Computed values

With PW6B95-D3(BJ)//ωB97X-D3(BJ), we obtain for an intermediate formed when RhH2F4 undergoes gas-phase ligand exchange with AlH3 to yield RhH3F3 and AlH2F (S = 3/2, reacting bonds limited to Rh-F (old) and Al-F (new)) (remark: not checked against measurements; a species has a lower, rearranged form; a species is a high-lying quartet, not what would really form) an enthalpy at 298 K relative to the separated reactants of -184.3 kJ/mol.
Calculations on the Hf(CH3O)3(NH2)···NH3 precursor complex on the gas-phase protolysis pathway to Hf(CH3O)2(NH2)2 + CH3OH (singlet state) with r2SCAN-D4//ωB97X-D3(BJ) (remark: not checked against measurements) yield an enthalpy at 298 K relative to the separated reactants of -60.8 kJ/mol.
Calculations on the ReCl5···N2H4 precursor complex on the gas-phase protolysis pathway to Re(NH2NH)Cl4 + HCl (triplet spin state) with PW6B95-D3(BJ)//ωB97X-D3(BJ) (ωB97X-V for some structures) (remark: not checked against measurements; strong spin-orbit coupling is left out) yield an enthalpy at 298 K relative to the separated reactants of -123.4 kJ/mol.
With r2SCAN-D4//ωB97X-D3(BJ), we obtain for the product complex of the gas-phase reaction Mo((CH3)3CN)2(N(CH3)2)2 + SiH3OH → Mo((CH3)3CN)2(N(CH3)2)(OSiH3) + HN(CH3)2 (singlet; second reactant: a molecular model of a lone silanol, in its smallest model; surface modeled: silica) (remark: not checked against measurements) an enthalpy at 298 K relative to the separated reactants of -81.8 kJ/mol.
With r2SCAN-D4//ωB97X-D3(BJ), we obtain for the reactant complex of the gas-phase protolysis SiBr2(NH2)2 + NH3 → SiBr(NH2)3 + HBr (singlet) (remark: not checked against measurements) an enthalpy at 298 K relative to the separated reactants of -23.4 kJ/mol.
Calculations on the reactant complex of the gas-phase abstraction Mo(PhMe)2 + CH3 → Mo(cyclo[C(CH2)CHCHCHCHCH])(PhMe) + CH4 (doublet state) with PBE0-D3(BJ)//ωB97X-D3(BJ) (remark: not checked against measurements) yield an enthalpy at 298 K relative to the separated reactants of -5.9 kJ/mol.
Calculations on the encounter complex Zr(N(CH3)2)4·H preceding the gas-phase abstraction that forms Zr(CH3NCH2)(N(CH3)2)3 + H2 (doublet state) with PW6B95-D3(BJ)//ωB97X-D3(BJ) (remark: not checked against measurements) yield an enthalpy at 298 K relative to the separated reactants of -45.7 kJ/mol.
Calculations on the reactant complex of the gas-phase ligand exchange Ir(hfac)(CO)2 + BH3 → IrH(CO)2 + BH2OC(CF3)(CHC(CF3)(O)) (singlet; hfac: hexafluoroacetylacetonate) with r2SCAN-D4//ωB97X-D3(BJ) (remark: not checked against measurements) yield an enthalpy at 298 K relative to the separated reactants of -58.5 kJ/mol.
With PBE0-D3(BJ)//ωB97X-D3(BJ), we obtain for the product complex of the gas-phase abstraction TaCl5 + GeH3 → TaCl4 + GeH3Cl (doublet) (remark: not checked against measurements; strong spin-orbit coupling is left out) an enthalpy at 298 K relative to the separated reactants of -81.6 kJ/mol.
Calculations on the Hf(OH)3I···H2O precursor complex on the gas-phase protolysis pathway to Hf(OH)4 + HI (singlet state) with r2SCAN-D4//ωB97X-D3(BJ) (remark: not checked against measurements) yield an enthalpy at 298 K relative to the separated reactants of -60.9 kJ/mol.
Calculations on the exit-channel complex of the protolysis Rh(OH)2F4(g) + H2O(g) → Rh(OH)3F3(g) + HF(g) (2S + 1 = 4) with PBE0-D3(BJ)//ωB97X-D3(BJ) (remark: not checked against measurements) yield an enthalpy at 298 K relative to the separated reactants of -52.4 kJ/mol.
Calculations on the product complex of the gas-phase reaction Hf(MeCp)2(CH3)2 + Si(OH)(CH3)(OSiH3)2 → Hf(OSi(CH3)(OSiH3)2)(MeCp)(CH3)2 + MeCpH (singlet; second reactant: a molecular model of a silanol beside a methyl; surface modeled: a low-k organosilicate; MeCpH: 1-methylcyclopentadiene) with r2SCAN-D4//ωB97X-D3(BJ) (remark: not checked against measurements) yield an enthalpy at 298 K relative to the separated reactants of -46.6 kJ/mol.
Calculations on the reactant adduct in the vapor-phase ligand-exchange step WH3F3 + AlH3 → WH4F2 + AlH2F (singlet state) with ωB97M-V//ωB97X-D3(BJ) (remark: not checked against measurements) yield an enthalpy at 298 K relative to the separated reactants of -95.7 kJ/mol.
Calculations on the precursor complex of the gas-phase proton-transfer ligand exchange Pt(acac)2 + (CH3)3CNH2 → Pt((CH3)3CNH)(acac) + Hacac (singlet; Hacac: acetylacetone (enol), acac: acetylacetonate) with PBE0-D3(BJ)//ωB97X-D3(BJ) (remark: not checked against measurements) yield an enthalpy at 298 K relative to the separated reactants of -30.7 kJ/mol.
Calculations on the reactant complex of the gas-phase protolysis Rh(hfac)(CO)2 + HN(CH3)2 → Rh(N(CH3)2)(CO)2 + Hhfac (singlet; Hhfac: hexafluoroacetylacetone (enol), hfac: hexafluoroacetylacetonate) with PBE0-D3(BJ)//ωB97X-D3(BJ) (remark: not checked against measurements) yield an enthalpy at 298 K relative to the separated reactants of -39.7 kJ/mol.
Calculations on the product complex of the gas-phase silylation Pt(acac)2 + SiH2Cl2 → Pt(SiHCl2)(acac) + Hacac (singlet; Hacac: acetylacetone (enol), acac: acetylacetonate) with r2SCAN-D4//ωB97X-D3(BJ) (remark: not checked against measurements) yield an enthalpy at 298 K relative to the separated reactants of -54.2 kJ/mol.
With PBE0-D3(BJ)//ωB97X-D3(BJ), we obtain for the product complex of the gas-phase oxygen transfer Rh(acac)(cod) + N2O → RhO(acac)(cod) + N2 (singlet; acac: acetylacetonate, cod: 1,5-cyclooctadiene) (remark: not checked against measurements; spin-contaminated) an enthalpy at 298 K relative to the separated reactants of 69.5 kJ/mol.
Calculations on the reactant complex of the gas-phase abstraction Ru(CH2CHCHCH2)(PhEt) + F → Ru(cyclo[C(CHCH3)CHCHCHCHCH])(CH2CHCHCH2) + HF (doublet; PhEt: ethylbenzene) with PBE0-D3(BJ)//ωB97X-D3(BJ) (remark: not checked against measurements) yield an enthalpy at 298 K relative to the separated reactants of -233.9 kJ/mol.
With r2SCAN-D4//ωB97X-D3(BJ), we obtain for the product complex of the gas-phase silylation Ni(Me-amd)2 + SiH4 → Ni(Me-amd)(SiH3) + HMe-amd (singlet; HMe-amd: N,N'-dimethylacetamidine, Me-amd: N,N'-dimethylacetamidinate) (remark: not checked against measurements) an enthalpy at 298 K relative to the separated reactants of -59.8 kJ/mol.
Calculations on the reactant complex of the gas-phase reaction MoH2Cp2 + Si(OOH)(OSiH3)3 → MoH(OOSi(OSiH3)3)Cp2 + H2 (singlet; second reactant: a molecular model of a hydroperoxide; surface modeled: silica) with ωB97M-V//ωB97X-D3(BJ) (remark: not checked against measurements) yield an enthalpy at 298 K relative to the separated reactants of -55.8 kJ/mol.
With ωB97M-V//ωB97X-D3(BJ), we obtain for the reactant complex of the gas-phase oxidative addition NiCl2 + CH3CH2I → Ni(C2H5)Cl2I (triplet) (remark: not checked against measurements) an enthalpy at 298 K relative to the separated reactants of -68.0 kJ/mol.
Calculations on the reactant complex of the gas-phase ligand exchange Mo(CH2CHCH2)Cp(CO)2 + Al(CH3)2Cl → MoCpCl(CO)2 + Al(CH2CHCH2)(CH3)2 (singlet state) with PW6B95-D3(BJ)//ωB97X-D3(BJ) (remark: not checked against measurements) yield an enthalpy at 298 K relative to the separated reactants of -68.5 kJ/mol.
Calculations on the reactant complex of the gas-phase oxidative addition IrH(PF3)3 + CH3OH → IrH2(CH3O)(PF3)3 (singlet) with PBE0-D3(BJ)//ωB97X-D3(BJ) (remark: not checked against measurements; strong spin-orbit coupling is left out) yield an enthalpy at 298 K relative to the separated reactants of -34.2 kJ/mol.
With ωB97M-V//ωB97X-D3(BJ), we obtain for the reactant complex of the gas-phase protolysis Al(CH3CH(CH3)O)(CH3O)(CH3) + CH3OH → Al(CH3CH(CH3)O)(CH3O)2 + CH4 (singlet state) (remark: not checked against measurements) an enthalpy at 298 K relative to the separated reactants of -91.4 kJ/mol.